Calculated properties

## zinc-blende CuBr
r2SCAN+D3 results
TO phonon at Γ: 141 cm⁻¹
expt.: zone-centre TO phonon = 128 cm⁻¹ (zincblende, k = 0)

## YVO4 in I41/amd
r2SCAN+D4 results
remark: the highest polar mode's
TO phonon at Γ: 827 cm⁻¹

## 2H-SnS2
r2SCANh results
remark: the highest polar mode's
TO phonon at Γ: 350 cm⁻¹

## Ag2WO4 in Pnn2
RPBE results
remark: the highest polar mode's
TO phonon at Γ: 844 cm⁻¹

## LaVO4 in P2_1/c
LDA results
remark: the highest polar mode's
TO phonon at Γ: 891 cm⁻¹

## 3R-CuInO2
LDA results
remark: the highest polar mode's
TO phonon at Γ: 648 cm⁻¹

## double perovskite Cs2NaFeCl6
r2SCAN+D4 results
remark: the highest polar mode's
TO phonon at Γ: 249 cm⁻¹

## rock-salt PbTe
optB86b-vdW results
TO phonon at Γ: 40.7 cm⁻¹
expt.: zone-centre TO phonon = 32.2 cm⁻¹ (300 K)

## KTaO3 in Pm-3m
optB86b-vdW results
remark: the highest polar mode's
TO phonon at Γ: 528 cm⁻¹

## fluorite-type SrCl2 in Fm-3m
vdW-DF-cx results
TO phonon at Γ: 143 cm⁻¹
expt.: zone-centre TO phonon = 138 cm⁻¹ (single crystal, 300 K, from classical oscillator fit to measured reflectivity, far-infrared reflectivity)

## scheelite-type BaMoO4 in I4_1/a
RPBE results
remark: the highest polar mode's
TO phonon at Γ: 777 cm⁻¹

## C in Fd-3m
revPBE+D3 results
TO phonon at Γ: 1314 cm⁻¹
LO phonon at Γ: 1314 cm⁻¹
expt.: zone-centre TO phonon = 1310 cm⁻¹ (diamond, k = 0), zone-centre LO phonon = 39.9 THz, or 1331 cm⁻¹ (diamond, degenerate LO-TO mode)

## monoclinic Ga2S3
PBE+D3 results
remark: the highest polar mode's
TO phonon at Γ: 391 cm⁻¹
expt.: Ga2S3 (γ, F-43m): zone-centre TO phonon = 9.45 THz (298 K, infrared reflectivity)

## zinc-blende HgTe
optB86b-vdW results
TO phonon at Γ: 103 cm⁻¹
expt.: zone-centre TO phonon = 3.5 THz

## SbSeI in Pnma
revPBE results
remark: it relaxed far from the starting structure; the highest polar mode's
TO phonon at Γ: 228 cm⁻¹

## LiV3O8 in P2_1/m
B3LYP results
remark: the highest polar mode's
TO phonon at Γ: 1070 cm⁻¹

## rutile-type ZnF2
r2SCAN0 results
remark: the highest polar mode's
TO phonon at Γ: 398 cm⁻¹

## CdO in Fm-3m
LDA results
TO phonon at Γ: 269 cm⁻¹
expt.: zone-centre TO phonon = 270 cm⁻¹ (cubic)

## Bi2MnTe4 in R-3m
PBE results
remark: the highest polar mode's
TO phonon at Γ: 145 cm⁻¹

## Li2ZrF6 in P-31m
B3LYP results
remark: the highest polar mode's
TO phonon at Γ: 486 cm⁻¹

## NdVO4 in I4_1/amd
RPBE results
remark: the highest polar mode's
TO phonon at Γ: 760 cm⁻¹

## rock-salt SnTe in Fm-3m
r2SCANh results
remark: negative for an imaginary frequency, so the structure is unstable in this method
TO phonon at Γ: -66.1 cm⁻¹
expt.: zone-centre TO phonon = 3.2 meV (rock salt, 4 K)

## rock-salt NbC in Fm-3m
vdW-DF-cx results
TO phonon at Γ: 539 cm⁻¹
expt.: zone-centre TO phonon = 17 THz, or 567 cm⁻¹ (zone-centre optical mode, TO and LO not distinguished)

## InTe in Fm-3m
PBEsol, harmonic, on the crystal relaxed again in that results
TO phonon at Γ: 89.2 cm⁻¹

## zinc-blende AlN
r2SCANh results
TO phonon at Γ: 670 cm⁻¹
expt.: zone-centre TO phonon = 655 cm⁻¹ (zincblende)

## rock-salt BaSe
HSE06 results
TO phonon at Γ: 105 cm⁻¹
expt.: zone-centre TO phonon = 100 cm⁻¹

## niningerite (MgS)
B3LYP results
TO phonon at Γ: 202 cm⁻¹
expt.: zone-centre TO phonon = 237 cm⁻¹ (NaCl type)

## Ca12Al14O33 in I-4
HSE06 results
remark: the highest polar mode's
TO phonon at Γ: 933 cm⁻¹

## rutile SnO2 in P42/mnm
r2SCAN+D4 results
remark: the highest polar mode's
TO phonon at Γ: 605 cm⁻¹

## zircon-type LuVO4
HSE06 results
remark: the highest polar mode's
TO phonon at Γ: 832 cm⁻¹

## TiN
vdW-DF3-opt2 results
TO phonon at Γ: 530 cm⁻¹

## rock-salt NaI
r2SCAN+D3 results
TO phonon at Γ: 126 cm⁻¹
expt.: zone-centre TO phonon = 117 cm⁻¹ (infrared reflectivity oscillator fit)